Simulation summary

[HSE] Ta10Ga6C (P-31m), Ge substituting for Ga, 1 in 12: substitution energy = -0.54 eV
[rMS-RPBEl] Mg3Ge2(100) (P43212, #96), slab thickness = 8.0 Å: computed band gap = 0.00 eV
[r²SCAN] In2Pt2Sr (P-1, #2), Al atom occupying an In lattice site (AlIn) (4-fold site), 1 out of 12: density of states within about 0.4 eV of the Fermi level = 0.452 states/eV per atom
[MACE-MPA-0 (machine-learned potential)] VTi2Ta3C6 (P-1, #2), neutral H interstitial defect (H_i), 24-atom supercell, elemental reference states: formation energy = 0.89 eV